| Formula | Symmetry | Method | Result | measured |
|---|---|---|---|---|
| LiHF2 | R-3m | vdW-DF-cx | D_calc 2.19 g/cm3; energy relative to competing phases -23 meV/atom | density = 2.22 g/cm³ |
| Mn2NiCuO6 | R3 | r2SCAN+U | D_calc 5.70 g/cm3; energy relative to competing phases 15 meV/atom | - |
| PdLiH2 | P4/mmm | r2SCAN | D_calc 5.41 g/cm3; energy relative to competing phases 9 meV/atom; crystal binding energy relative to isolated atoms 2.97 eV/atom; total DOS at the Fermi energy 0.11 per eV per atom | - |
| OsLaGe3 | I4mm | r2SCAN | D_calc 9.00 g/cm3; energy relative to competing phases -61 meV/atom; crystal binding energy relative to isolated atoms 5.30 eV/atom; total DOS at the Fermi energy 0.38 per eV per atom | - |
| SnLi2Se3 | Cc | r2SCAN+rVV10 | D_calc 4.05 g/cm3; energy relative to competing phases -7 meV/atom; crystal binding energy relative to isolated atoms 3.42 eV/atom | SnLi2Se3 (monoclinic): density = 4.078 g/cm³ (single crystal, calculated from X-ray cell) |
| CdTi3B4 | R-3m | r2SCAN | D_calc 5.56 g/cm3; crystal binding energy relative to isolated atoms 5.83 eV/atom; total DOS at the Fermi energy 0.328 per eV per atom | - |
| USr2O5 | P2_1/c | r2SCAN | D_calc 6.30 g/cm3; energy relative to competing phases -10 meV/atom; crystal binding energy relative to isolated atoms 6.31 eV/atom | density = 6.08 g/cm³ (294.65 K) |
| In2Se5 | I4/m | r2SCAN | D_calc 5.27 g/cm3; energy relative to competing phases 51 meV/atom; crystal binding energy relative to isolated atoms 2.93 eV/atom | - |
| VH | Cccm | r2SCAN | D_calc 5.18 g/cm3; energy relative to competing phases -33 meV/atom; crystal binding energy relative to isolated atoms 3.78 eV/atom; total DOS at the Fermi energy 0.09 per eV per atom | VH (phase not stated): density = 5.4 g/cm³ |
| Bi2Pt2Li3 | Pmn2_1 | r2SCAN+rVV10 | D_calc 10.65 g/cm3; energy relative to competing phases 14 meV/atom; crystal binding energy relative to isolated atoms 3.69 eV/atom; total DOS at the Fermi energy 0.34 per eV per atom | - |
| CrZnF6 | R-3 | PBEsol | D_calc 3.96 g/cm3; total DOS at the Fermi energy 1.25 per eV per atom | - |
| AgNaTe6 | P4/mmm | r2SCAN+rVV10 | D_calc 6.40 g/cm3; crystal binding energy relative to isolated atoms 2.60 eV/atom; total DOS at the Fermi energy 0.44 per eV per atom | - |
| RuScP | P-62m | r2SCAN+rVV10 | D_calc 6.63 g/cm3; energy relative to competing phases -165 meV/atom; crystal binding energy relative to isolated atoms 6.12 eV/atom; total DOS at the Fermi energy 0.29 per eV per atom | - |
| MgLiF3 | Pna2_1 | r2SCAN | D_calc 3.01 g/cm3; crystal binding energy relative to isolated atoms 4.72 eV/atom | - |
| NbTaSe2Cl2 | P3m1 | r2SCAN+D4 | D_calc 6.61 g/cm3; energy relative to competing phases 36 meV/atom | - |
| In3Hg4Mg11 | Fm-3m | r2SCAN | D_calc 5.58 g/cm3; energy relative to competing phases 105 meV/atom; crystal binding energy relative to isolated atoms 1.64 eV/atom; total DOS at the Fermi energy 0.37 per eV per atom | - |
| ULi4O5 | I4/m | r2SCAN+U | D_calc 5.77 g/cm3; energy relative to competing phases -19 meV/atom | - |
| Be2RaCl6 | C2 | r2SCAN+rVV10 | D_calc 3.66 g/cm3; energy relative to competing phases 7 meV/atom; crystal binding energy relative to isolated atoms 4.05 eV/atom | - |
| AgNbO3 | R-3c | r2SCAN | D_calc 6.82 g/cm3; crystal binding energy relative to isolated atoms 5.64 eV/atom | AgNbO3 (phase not stated): density = 6.8 g/cm³ (theoretical (X-ray) density) |
| BiAgBa | P6_3/mmc | r2SCAN | D_calc 7.50 g/cm3; energy relative to competing phases -69 meV/atom; crystal binding energy relative to isolated atoms 3.19 eV/atom; total DOS at the Fermi energy 0.00 per eV per atom | - |
| Bi2CdSrNa2 | Pmc2_1 | r2SCAN | D_calc 5.88 g/cm3; energy relative to competing phases -32 meV/atom; crystal binding energy relative to isolated atoms 2.26 eV/atom; total DOS at the Fermi energy 0.00 per eV per atom | - |
| DyReB2 | Pnma | r2SCAN | D_calc 12.24 g/cm3; energy relative to competing phases -13 meV/atom; total DOS at the Fermi energy 0.11 per eV per atom | - |
| LiPmCu2As2 | P-3m1 | r2SCAN | D_calc 7.02 g/cm3; energy relative to competing phases -20 meV/atom; total DOS at the Fermi energy 0.06 per eV per atom | - |
| ThAuN | I4/mmm | r2SCAN | D_calc 11.76 g/cm3; energy relative to competing phases 33 meV/atom; crystal binding energy relative to isolated atoms 6.11 eV/atom; total DOS at the Fermi energy 0.22 per eV per atom | - |